Calculated properties

rhombohedral SnSb₂Te₄ (R3̄m), atomically thin sheet, 1 layer / r2SCAN+rVV10 / avg. NN distance rNN 3.056 Å / thickness between the outermost atoms 11.10 Å / a-axis length 4.320 Å
trigonal AlB₂P₂As(112̄0) (P3m1), 7.0 Å film / DFT-PBE / avg. NN distance rNN 2.021 Å / slab thickness between the outermost nuclei 6.271 Å / shortest nearest-neighbor distance 1.914 Å
Ge₃S₂Se₃Te, atomically thin sheet / DFT-PBE / avg. NN distance rNN 2.522 Å / thickness between the outermost atoms 3.449 Å / a-axis length 3.551 Å / cell parameter along the b axis 18.96 Å / avg. distance from Ge to its 6 NNs 2.581 Å
Ga5P2As3 (R3m), (11-20) surface, 3.9 Å film / DFT-PBEsol / avg. NN distance rNN 2.343 Å / slab thickness between the outermost nuclei 2.590 Å / shortest nearest-neighbor distance 2.285 Å
trigonal Cd₂HgSeTe₂(112̄0) (P3m1), 4.5 Å film / DFT-PBEsol / avg. NN distance rNN 2.664 Å / slab thickness between the outermost nuclei 2.971 Å / shortest nearest-neighbor distance 2.571 Å
orthorhombic WMoGeSi₃(0 1 0) (Amm2), 9.1 Å film / DFT-r2SCAN / avg. NN distance rNN 2.531 Å / slab thickness between the outermost nuclei 7.286 Å / shortest nearest-neighbor distance 2.474 Å
tetragonal NaMgAs(0 0 1) (P4/nmm), 14.2 Å film / DFT-PBEsol / avg. NN distance rNN 2.823 Å / slab thickness between the outermost nuclei 12.10 Å / shortest nearest-neighbor distance 2.681 Å
rhombohedral PtAu(112̄0) (R3̄m), 5.6 Å film / DFT-PBEsol / avg. NN distance rNN 2.704 Å / slab thickness between the outermost nuclei 4.193 Å / shortest nearest-neighbor distance 2.673 Å
hexagonal MnCo(112̄0) (P6̄m2), 3.7 Å film / DFT-PBEsol (remark: doubtful) / avg. NN distance rNN 2.220 Å / slab thickness between the outermost nuclei 2.273 Å / shortest nearest-neighbor distance 2.085 Å
monoclinic MgHg₂(0 0 1) (C2/m), 6.8 Å film / DFT-PBEsol / avg. NN distance rNN 3.016 Å / slab thickness between the outermost nuclei 5.157 Å / shortest nearest-neighbor distance 3.002 Å
TiSi (Cmmm), (010) surface, 8.2 Å film / DFT-PBEsol / avg. NN distance rNN 2.617 Å / slab thickness between the outermost nuclei 6.158 Å / shortest nearest-neighbor distance 2.616 Å
Sn, (110) surface slab, about 10 Å thick, with Si for the outermost Sn / DFT-PBE / avg. NN distance rNN 2.822 Å / thickness between the outermost atoms 7.620 Å / nearest-neighbour separation between a substitutional atom and the host film 2.735 Å
tetragonal PbSi₂Ge₃(1 0 0) (I4̄m2), 6.2 Å film / DFT-PBE / avg. NN distance rNN 2.532 Å / slab thickness between the outermost nuclei 4.677 Å / shortest nearest-neighbor distance 2.424 Å
monoclinic Sc₅InN₆(1 0 0) (C2/m), 14.3 Å film / DFT-r2SCAN / avg. NN distance rNN 2.168 Å / slab thickness between the outermost nuclei 12.76 Å / shortest nearest-neighbor distance 2.110 Å
monoclinic PtNi₃(0 0 1) (C2/c), 7.3 Å film / DFT-PBE / avg. NN distance rNN 2.482 Å / slab thickness between the outermost nuclei 5.567 Å / shortest nearest-neighbor distance 2.452 Å
1T-HfS₂ (P3̄m1), atomically thin sheet, 4 layers / PBE+D3(BJ) / avg. NN distance rNN 2.543 Å / thickness between the outermost atoms 20.20 Å / average spacing between adjacent layers 5.760 Å
trigonal Al₃AsSb₂(112̄0) (P3m1), 8.5 Å film / DFT-PBEsol / avg. NN distance rNN 2.553 Å / slab thickness between the outermost nuclei 7.205 Å / shortest nearest-neighbor distance 2.432 Å
TiIrSi₂, (010) surface slab, about 9 Å thick (on the ordered crystal's own axes), with Al for the outermost Si / DFT-PBEsol / avg. NN distance rNN 2.402 Å / thickness between the outermost atoms 9.116 Å / nearest-neighbour separation between a substitutional atom and the host film 2.500 Å
HgTe, (110) surface slab, about 14 Å thick, with Se for the outermost Te / DFT-PBE / avg. NN distance rNN 2.766 Å / thickness between the outermost atoms 11.74 Å / nearest-neighbour separation between a substitutional atom and the host film 2.680 Å
NiSi, (100) surface slab, about 10 Å thick, with Ge for the outermost Si / DFT-PBE / avg. NN distance rNN 2.313 Å / thickness between the outermost atoms 9.796 Å / nearest-neighbour separation between a substitutional atom and the host film 2.430 Å
Sc2Pt3Si2 (Pbam), (010) surface, 4.3 Å film / DFT-PBEsol / avg. NN distance rNN 2.519 Å / slab thickness between the outermost nuclei 2.894 Å / shortest nearest-neighbor distance 2.407 Å
InAlN2 (I-42d), (110) surface, 10.0 Å film / DFT-PBEsol / avg. NN distance rNN 1.922 Å / slab thickness between the outermost nuclei 8.663 Å / shortest nearest-neighbor distance 1.798 Å
trigonal TlGaSSe (P3m1), atomically thin sheet, 2 layers / PBE+D3(BJ) / avg. NN distance rNN 2.539 Å / thickness between the outermost atoms 13.13 Å / average spacing between adjacent layers 8.017 Å
orthorhombic WMo(1 0 0) (Cmmm), 6.3 Å film / DFT-PBEsol / avg. NN distance rNN 2.591 Å / slab thickness between the outermost nuclei 4.399 Å / shortest nearest-neighbor distance 2.590 Å